Computed values

- amorphous SiO2 with 4.1 OH per nm², reaction [C4H9O3P]H* + MoO2Cl2 → [C4H9O3P]MoO2Cl* + HCl at a full inhibitor layer of butylphosphonic acid (bound by BuPO3H2 + OH* → PC4H10O3* + H2O; 3.4 per nm²), less one molecule per cell,, 1.45 nm² cell, gas at 10 Pa: transition-state theory on optB88-vdW//r2SCAN+rVV10 (remark: not checked against measurements; a chelated product may be lower; one patch of a glass that a learned potential made; the slab has a lower form; with estimated vibrations) Arrhenius activation energy of desorption of the gaseous product (400 °C) 0.42 eV, log10 of the rate constant of desorption of the gaseous product in s⁻¹ (400 °C) 11.9